Computed values

When the second intermediate in the aqueous cleavage of the Ga-N bond of GaCl2(H2O)-NHGa(OH)2(H2O) (a cluster model of GaN) by HF2⁻ (3 further explicit waters, etchant at 1 mol/L, a path on which the metal first binds the new group; at this point: with the bond whole and a new group other than water on the metal) is calculated with ωB97M-V/SMD//B3LYP-D4, the WBI of the Ga–N bond to the leaving group is 0.49, the IAO-derived charge of the gallium center is 1.07 e and the IAO partial charge of the leaving nitrogen atom is -0.94 e.